First-principles data

Au2TeS (space group Cm), electrons / r2SCAN with spin–orbit coupling (remark: The undoped crystal's own electrons and holes change the coefficient by 10 μV/K or more up to 10²⁰ per cm³ at 300 K, up to 10²⁰ at 600 K and up to 10²⁰ at 900 K, and the second set's often at heavier doping and lower temperature too. Those values hang on the overlap, and on giving electrons and holes the same relaxation time. r2SCAN can close a real gap. HSE06 gives these bands no gap) / Seebeck coefficient at 600 K (doping 1e+18 per cm³) -13 μV/K / Seebeck coefficient at 600 K (doping 1e+19 per cm³) -14 μV/K / Seebeck coefficient at 600 K (doping 1e+20 per cm³) -29 μV/K / Seebeck coefficient at 600 K (doping 1e+21 per cm³) -43 μV/K
CaTi2SnO6 (space group Amm2), conduction electrons / r2SCAN with spin–orbit coupling / Seebeck coefficient at 600 K (doping 1e+18 per cm³) -689 μV/K / Seebeck coefficient at 600 K (doping 1e+19 per cm³) -491 μV/K / Seebeck coefficient at 600 K (doping 1e+20 per cm³) -293 μV/K / Seebeck coefficient at 600 K (doping 1e+21 per cm³) -103 μV/K
CuInTeS (space group I2_12_12_1), p-type carriers / r2SCAN with spin–orbit coupling (remark: The undoped crystal's own electrons and holes change the coefficient by 10 μV/K or more up to 10¹⁸ per cm³ at 300 K, up to 10¹⁹ at 600 K and up to 10²⁰ at 900 K, and the second set's often at heavier doping and lower temperature too. Those values, of which some even have their sign reversed, hang on the gap, and on giving electrons and holes the same relaxation time. r2SCAN usually makes a gap too narrow. HSE06 gives these bands a gap of 0.71 eV) / Seebeck coefficient at 600 K (doping 1e+18 per cm³) -87 μV/K / Seebeck coefficient at 600 K (doping 1e+19 per cm³) 255 μV/K / Seebeck coefficient at 600 K (doping 1e+20 per cm³) 233 μV/K / Seebeck coefficient at 600 K (doping 1e+21 per cm³) 113 μV/K
hafnium oxysulfide (space group P2_13), conduction electrons / HSE06 with spin–orbit coupling / Seebeck coefficient at 600 K (doping 1e+18 per cm³) -716 μV/K / Seebeck coefficient at 600 K (doping 1e+19 per cm³) -517 μV/K / Seebeck coefficient at 600 K (doping 1e+20 per cm³) -322 μV/K / Seebeck coefficient at 600 K (doping 1e+21 per cm³) -139 μV/K
LiYbAlF6 (space group P-31c), conduction electrons / HSE06 with spin–orbit coupling / Seebeck coefficient at 600 K (doping 1e+18 per cm³) -506 μV/K / Seebeck coefficient at 600 K (doping 1e+19 per cm³) -310 μV/K / Seebeck coefficient at 600 K (doping 1e+20 per cm³) -135 μV/K
Ca2BiO2(AsO4) (space group Cmc21), holes / r2SCAN with spin–orbit coupling (remark: The holes are so heavy that they may hop rather than move in bands, which the calculation assumes) / Seebeck coefficient at 600 K (doping 1e+18 per cm³) 787 μV/K / Seebeck coefficient at 600 K (doping 1e+19 per cm³) 588 μV/K / Seebeck coefficient at 600 K (doping 1e+20 per cm³) 390 μV/K / Seebeck coefficient at 600 K (doping 1e+21 per cm³) 187 μV/K
Tl2SnAs2S6 (space group P-3), p-type carriers / r2SCAN with spin–orbit coupling (remark: The undoped crystal's own electrons and holes change the coefficient by 10 μV/K or more up to 10¹⁸ per cm³ at 900 K, and the second set's often at heavier doping and lower temperature too. Those values hang on the gap, and on giving electrons and holes the same relaxation time. r2SCAN usually makes a gap too narrow. HSE06 gives these bands a gap of 1.64 eV) / Seebeck coefficient at 600 K (doping 1e+18 per cm³) 760 μV/K / Seebeck coefficient at 600 K (doping 1e+19 per cm³) 562 μV/K / Seebeck coefficient at 600 K (doping 1e+20 per cm³) 364 μV/K / Seebeck coefficient at 600 K (doping 1e+21 per cm³) 171 μV/K
NbSb2 (space group C2/m), electrons / r2SCAN with spin–orbit coupling (remark: The undoped crystal's own electrons and holes change the coefficient by 10 μV/K or more up to 10²⁰ per cm³ at 300 K, up to 10²⁰ at 600 K and up to 10²¹ at 900 K, and the second set's often at heavier doping and lower temperature too. Those values hang on the overlap, and on giving electrons and holes the same relaxation time. HSE06 gives these bands no gap) / Seebeck coefficient at 600 K (doping 1e+18 per cm³) -18 μV/K / Seebeck coefficient at 600 K (doping 1e+19 per cm³) -19 μV/K / Seebeck coefficient at 600 K (doping 1e+20 per cm³) -30 μV/K / Seebeck coefficient at 600 K (doping 1e+21 per cm³) -50 μV/K
Ga2SeS2 (space group Imm2), electrons / r2SCAN with spin–orbit coupling / Seebeck coefficient at 600 K (doping 1e+18 per cm³) -418 μV/K / Seebeck coefficient at 600 K (doping 1e+19 per cm³) -232 μV/K / Seebeck coefficient at 600 K (doping 1e+20 per cm³) -121 μV/K
mullite-type Bi2Ga4O9, conduction electrons / HSE06 with spin–orbit coupling / Seebeck coefficient at 600 K (doping 1e+18 per cm³) -562 μV/K / Seebeck coefficient at 600 K (doping 1e+19 per cm³) -366 μV/K / Seebeck coefficient at 600 K (doping 1e+20 per cm³) -184 μV/K / Seebeck coefficient at 600 K (doping 1e+21 per cm³) -62 μV/K
SrZnOTe (space group P6_3mc), p-type carriers / HSE06 with spin–orbit coupling / Seebeck coefficient at 600 K (doping 1e+18 per cm³) 523 μV/K / Seebeck coefficient at 600 K (doping 1e+19 per cm³) 327 μV/K / Seebeck coefficient at 600 K (doping 1e+20 per cm³) 144 μV/K / Seebeck coefficient at 600 K (doping 1e+21 per cm³) 37 μV/K
RuSi2 (space group Cmce), electrons / HSE06 with spin–orbit coupling / Seebeck coefficient at 600 K (doping 1e+18 per cm³) -637 μV/K / Seebeck coefficient at 600 K (doping 1e+19 per cm³) -441 μV/K / Seebeck coefficient at 600 K (doping 1e+20 per cm³) -261 μV/K / Seebeck coefficient at 600 K (doping 1e+21 per cm³) -139 μV/K
gallium trifluoride (space group Cmcm), p-type carriers / HSE06 with spin–orbit coupling (remark: The holes are so heavy that they may hop rather than move in bands, which the calculation assumes) / Seebeck coefficient at 600 K (doping 1e+18 per cm³) 845 μV/K / Seebeck coefficient at 600 K (doping 1e+19 per cm³) 647 μV/K / Seebeck coefficient at 600 K (doping 1e+20 per cm³) 449 μV/K / Seebeck coefficient at 600 K (doping 1e+21 per cm³) 254 μV/K
AgInP2Se6 (space group P-31c), conduction electrons / r2SCAN with spin–orbit coupling (remark: The undoped crystal's own electrons and holes change the coefficient by 10 μV/K or more up to 10¹⁸ per cm³ at 900 K, and the second set's often at heavier doping and lower temperature too. Those values hang on the gap, and on giving electrons and holes the same relaxation time. r2SCAN usually makes a gap too narrow. HSE06 gives these bands a gap of 1.42 eV) / Seebeck coefficient at 600 K (doping 1e+18 per cm³) -394 μV/K / Seebeck coefficient at 600 K (doping 1e+19 per cm³) -205 μV/K / Seebeck coefficient at 600 K (doping 1e+20 per cm³) -75 μV/K
KVO2(SeO4)·3H2O (space group P2_1), conduction electrons / r2SCAN with spin–orbit coupling / Seebeck coefficient at 600 K (doping 1e+18 per cm³) -783 μV/K / Seebeck coefficient at 600 K (doping 1e+19 per cm³) -585 μV/K / Seebeck coefficient at 600 K (doping 1e+20 per cm³) -386 μV/K / Seebeck coefficient at 600 K (doping 1e+21 per cm³) -185 μV/K
ordered BeSn0.5Ge0.5P2 (space group I-4), conduction electrons / r2SCAN with spin–orbit coupling / Seebeck coefficient at 600 K (doping 1e+18 per cm³) -554 μV/K / Seebeck coefficient at 600 K (doping 1e+19 per cm³) -358 μV/K / Seebeck coefficient at 600 K (doping 1e+20 per cm³) -183 μV/K / Seebeck coefficient at 600 K (doping 1e+21 per cm³) -85 μV/K